When a regular As-As bond with added 2 F near the interface of Al2O3 on As-terminated In0.5Ga0.5As(001) (1.2 Å deep in In0.5Ga0.5As, measured from interface 2, its As-terminated (001) bottom face adjoining Al2O3) is calculated with HISS (remark: one site in one model; shallow levels aren't counted; the passivant doesn't stay bonded at the defect; includes a wider rearrangement of the stack), the equilibrium charge state with EF = E_VBM of In0.5Ga0.5As is 0.00 e and the thermodynamically stable charge state at EF = E_CBM in In0.5Ga0.5As is -2 e.